[DFT-r2SCAN] Sc₂N (No. 166): mean ε2 of the transitions between bands from 800 to 2500 nm = 17.6, mean absorption of a small sphere in water from 700 to 1350 nm = 7.9 μm² per μm³, mean absorption of a small sphere in water from 400 to 700 nm = 27.0 μm² per μm³
[DFT-r2SCAN] ScPtGe (Pnma): mean ε2 of the transitions between bands from 800 to 2500 nm = 22.8, mean absorption of a small sphere in water from 700 to 1350 nm = 7.2 μm² per μm³, mean absorption of a small sphere in water from 400 to 700 nm = 14.5 μm² per μm³
[DFT-r2SCAN] Hf₄PdCu (No. 123): mean ε2 of the transitions between bands from 800 to 2500 nm = 40.8, mean absorption of a small sphere in water from 700 to 1350 nm = 5.0 μm² per μm³, mean absorption of a small sphere in water from 400 to 700 nm = 13.0 μm² per μm³
[DFT-r2SCAN] Hf₂Zr₂AuC₃ (No. 194): mean ε2 of the transitions between bands from 800 to 2500 nm = 31.4, mean absorption of a small sphere in water from 700 to 1350 nm = 5.6 μm² per μm³, mean absorption of a small sphere in water from 400 to 700 nm = 17.0 μm² per μm³
[DFT-r2SCAN] Ca₂ZnGa₃ (No. 8): mean ε2 of the transitions between bands from 800 to 2500 nm = 21.5, mean absorption of a small sphere in water from 700 to 1350 nm = 4.9 μm² per μm³, mean absorption of a small sphere in water from 400 to 700 nm = 11.2 μm² per μm³
[DFT-r2SCAN] Pt5B2 (C2/c): mean ε2 of the transitions between bands from 800 to 2500 nm = 50.8, mean absorption of a small sphere in water from 700 to 1350 nm = 4.5 μm² per μm³, mean absorption of a small sphere in water from 400 to 700 nm = 17.9 μm² per μm³
[DFT-r2SCAN] CaRh₆As₄ (No. 187): mean ε2 of the transitions between bands from 800 to 2500 nm = 26.3, mean absorption of a small sphere in water from 700 to 1350 nm = 4.9 μm² per μm³, mean absorption of a small sphere in water from 400 to 700 nm = 13.0 μm² per μm³
[DFT-r2SCAN] Zr₅Ge₄ (No. 92): mean ε2 of the transitions between bands from 800 to 2500 nm = 30.9, mean absorption of a small sphere in water from 700 to 1350 nm = 5.7 μm² per μm³, mean absorption of a small sphere in water from 400 to 700 nm = 13.8 μm² per μm³
[DFT-r2SCAN] Ti₃MoNi (No. 160): mean ε2 of the transitions between bands from 800 to 2500 nm = 62.4, mean absorption of a small sphere in water from 700 to 1350 nm = 2.96 μm² per μm³, mean absorption of a small sphere in water from 400 to 700 nm = 11.2 μm² per μm³
[r2SCAN+rVV10] Ti₂NbBi (No. 123): mean ε2 of the transitions between bands from 800 to 2500 nm = 34.4, mean absorption of a small sphere in water from 700 to 1350 nm = 4.0 μm² per μm³, mean absorption of a small sphere in water from 400 to 700 nm = 11.3 μm² per μm³
[DFT-r2SCAN] CoTi₄S₈ (No. 12): mean ε2 of the transitions between bands from 800 to 2500 nm = 12.0, mean absorption of a small sphere in water from 700 to 1350 nm = 6.2 μm² per μm³, mean absorption of a small sphere in water from 400 to 700 nm = 14.5 μm² per μm³
[DFT-r2SCAN] Ti₅Os (No. 12): mean ε2 of the transitions between bands from 800 to 2500 nm = 36.0, mean absorption of a small sphere in water from 700 to 1350 nm = 5.2 μm² per μm³, mean absorption of a small sphere in water from 400 to 700 nm = 9.9 μm² per μm³
[DFT-r2SCAN] ScCuSi (P-62m): mean ε2 of the transitions between bands from 800 to 2500 nm = 24.6, mean absorption of a small sphere in water from 700 to 1350 nm = 4.4 μm² per μm³, mean absorption of a small sphere in water from 400 to 700 nm = 12.9 μm² per μm³
[r2SCAN+rVV10] VTe₂ (No. 12): mean ε2 of the transitions between bands from 800 to 2500 nm = 17.0, mean absorption of a small sphere in water from 700 to 1350 nm = 5.7 μm² per μm³, mean absorption of a small sphere in water from 400 to 700 nm = 15.1 μm² per μm³
[DFT-r2SCAN] Zr₂SiSb₃ (No. 11): mean ε2 of the transitions between bands from 800 to 2500 nm = 18.8, mean absorption of a small sphere in water from 700 to 1350 nm = 3.7 μm² per μm³, mean absorption of a small sphere in water from 400 to 700 nm = 8.4 μm² per μm³
[DFT-r2SCAN] Y4GeSe3 (I4/mmm): mean ε2 of the transitions between bands from 800 to 2500 nm = 5.3, mean absorption of a small sphere in water from 700 to 1350 nm = 19.0 μm² per μm³, mean absorption of a small sphere in water from 400 to 700 nm = 16.9 μm² per μm³
[DFT-r2SCAN] MnVS₃ (No. 148): mean ε2 of the transitions between bands from 800 to 2500 nm = 16.9, mean absorption of a small sphere in water from 700 to 1350 nm = 11.0 μm² per μm³, mean absorption of a small sphere in water from 400 to 700 nm = 11.6 μm² per μm³
[DFT-r2SCAN] LaCu6Ag6 (Immm): mean ε2 of the transitions between bands from 800 to 2500 nm = 57.7, mean absorption of a small sphere in water from 700 to 1350 nm = 2.7 μm² per μm³, mean absorption of a small sphere in water from 400 to 700 nm = 25.1 μm² per μm³
[DFT-r2SCAN] Hf₃C₂O (No. 12): mean ε2 of the transitions between bands from 800 to 2500 nm = 28.4, mean absorption of a small sphere in water from 700 to 1350 nm = 5.6 μm² per μm³, mean absorption of a small sphere in water from 400 to 700 nm = 30.8 μm² per μm³
[DFT-r2SCAN] TiTaMo (No. 12): mean ε2 of the transitions between bands from 800 to 2500 nm = 57.7, mean absorption of a small sphere in water from 700 to 1350 nm = 4.2 μm² per μm³, mean absorption of a small sphere in water from 400 to 700 nm = 11.4 μm² per μm³
[DFT-r2SCAN] GaTa₃N₄ (No. 221): mean ε2 of the transitions between bands from 800 to 2500 nm = 39.9, mean absorption of a small sphere in water from 700 to 1350 nm = 1.11 μm² per μm³, mean absorption of a small sphere in water from 400 to 700 nm = 20.5 μm² per μm³
[DFT-r2SCAN] La₂In₃Sn₃ (No. 99): mean ε2 of the transitions between bands from 800 to 2500 nm = 61.8, mean absorption of a small sphere in water from 700 to 1350 nm = 2.94 μm² per μm³, mean absorption of a small sphere in water from 400 to 700 nm = 14.7 μm² per μm³
[DFT-r2SCAN] Pd₅AgAs (No. 123): mean ε2 of the transitions between bands from 800 to 2500 nm = 34.6, mean absorption of a small sphere in water from 700 to 1350 nm = 5.0 μm² per μm³, mean absorption of a small sphere in water from 400 to 700 nm = 18.1 μm² per μm³
[r2SCAN+rVV10] Ba3Ge2N2 (P21/m): mean ε2 of the transitions between bands from 800 to 2500 nm = 1.2, mean absorption of a small sphere in water from 700 to 1350 nm = 4.0 μm² per μm³, mean absorption of a small sphere in water from 400 to 700 nm = 11.7 μm² per μm³